First-principles data

Task: estimate the r2SCAN+rVV10 result for O incorporated on the N sublattice (next to 1 Cr, 1 Ti and 4 W) in TiWCr<sub>2</sub>N<sub>2</sub> [#99] (substitution level 1/8).
Answer: substitutional energy -0.66 eV